{"formula": "Zr2Ga", "sg": "I4/mcm", "xc": "r²SCAN", "DOS within ~0.4 eV of EF [states/eV per atom]": 0.919}